Calculated properties

MgGeN2 (P3m1) | MACE-MPA-0+D3(BJ) (machine-learned potential) | elastic constant C44 51.95 GPa